First-principles data

With r2SCAN, we obtain for tetragonal Mn$_7$Ge (I4mm) (remark: the magnetic order is undecided) a largest site-resolved magnetic moment of 3.69 Bohr magnetons, a μ$_{0M}$ of 0.00 T, an absolute spin polarisation at the Fermi level of 0.00 % and an energy of the lowest non-ferromagnetic order relative to the ferromagnetic state of -180 meV per magnetic atom.

Calculations on hexagonal Co$_3$Ta$_4$ (P6/mmm) (no spin) with r2SCAN yield a formation energy from the elements of -0.1 eV/atom.

Calculations on cubic Laves phase Ir$_2$Sc with r2SCAN yield a crystal elongation from the Wulff construction of 1, a flatness of the Wulff construction of 1, a weighted surface energy γ̄ (Wulff shape) of 2.216 J/m², a ΔE$_f$ (5 nm particle) of -0.531 eV/atom and an ECS sphericity of 0.99.

Calculations on CdMn7O12 (Im-3) with r2SCAN yield a volume per atom of 10 Å³ per atom.

Calculations on CoRu3Ga (Cm) with r2SCAN yield a bulk modulus B of 233 GPa.

With r²SCAN+rVV10, we obtain for a (1 0 0) slab of kyawthuite (bismuth antimonate) (C2/c) a VBM depth below vacuum of 5.6 eV.

Calculations on Mg3Zn12SnTe16 (I-4m2) with HSEsol yield a volume per atom of 30 Å³ per atom.

Calculations on triclinic Ga$_3$Ag$_6$Mg$_2$ (P$\bar{1}$) with r2SCAN yield a G of 26 GPa and a modulus of elasticity in tension of 70 GPa.

With HSE06, we obtain for orthorhombic Ti$_9$Pb$_7$O$_{32}$ (Fmm2) (no spin) a formation energy from the elements of -2.1 eV/atom.

With r2SCAN, we obtain for orthorhombic AlLa$_2$Te (Cmcm) a lowest formation energy of an A$_B$ + B$_A$ antisite defect pair of 1.00 eV.

Calculations on orthorhombic Mo$_2$Ta (Fmmm) with r2SCAN yield a G of 100 GPa and a modulus of elasticity in tension of 266 GPa.

With r2SCAN, we obtain for rhombohedral Al$_2$Zr$_4$S (R$\bar{3}$m) a net magnetic moment μ of 0.0 μB per atom.